1. reduced-density amorphous InGaZnO4 (ρ = 4.75 g cm⁻³), Zn atom (neighbours O at 1.80, 1.88 and 2.09 Å; nearest metal Ga at 2.83 Å; 2.53 Å from the defect) at an O vacancy (charge +2; the missing O was bonded to 1 In and 2 Zn; nearest metals In at 2.3 Å, Zn at 2.5 Å, Zn at 2.8 Å, Ga at 3.2 Å and Ga at 3.4 Å): LAK ΔSCF on r²SCAN geometries (remark: not checked against measurements; a learned potential made the glass; without the cell's charged background, about 0.2 eV higher per unit of positive charge) Zn 2p BE shift vs. mean Zn BE of the defect-free film 1.61 eV